Computed values

Formula	Symmetry	Theory	Result
Y$_2$TaNbO$_8$	P2	MACE-MPA-0 (machine-learned potential)	bulk modulus 138 GPa
Re$_2$S$_3$Se	Pm	PBE+D3(BJ)	density of states within about 0.4 eV of the Fermi level 0.301 states/eV per atom